First-principles data

## the gas-phase dissociative electron attachment e⁻ + C2H5Br → CH3CHBr + H⁻, parent molecule: bromoethane
B2GP-PLYP-D3(BJ)//ωB97X-D3(BJ) results
remark: not checked against measurements
thermochemical threshold at 0 K: 3.58 eV

## gas-phase reaction [Ca(OMe)2]2 → 2 Ca(OMe)2
a collision-limit estimate on PBE0-D3(BJ) results
remark: not checked against measurements
common logarithm of an upper bound on the high-pressure-limit rate constant in s⁻¹ at 200 °C: -8.2
common logarithm of an upper bound on the high-pressure-limit rate constant in s⁻¹ at 300 °C: -3.7
common logarithm of an upper bound on the high-pressure-limit rate constant in s⁻¹ at 400 °C: -0.5

## aqueous cleavage of the Si-O bond of Si(CH3)3-OSiH3 (a cluster model of a low-k organosilicate) by HF with acetic acid, direct reaction with 1 M pre-associated etchant without forming an adduct, 3 extra explicit solvent waters
ωB97M-V/C-PCM//B3LYP-D4 results
remark: this method missed its lab check; the change with temperature is unreliable
log10 of the per-bond transition state theory rate in s⁻¹ at 80 °C with 1 M preformed etchant complex: -4.8

## sigma-9 (114)[1-10] symmetric tilt grain boundary in bcc Mo containing Ge, Mo-site substitution, d = 1.9 Å from the GB plane, GB area per solute 0.84 nm²
DFT (r2SCAN) results
remark: this method missed its lab check
energy of the segregated solute minus that of the solute on a substitutional site in bulk Mo: -0.36 eV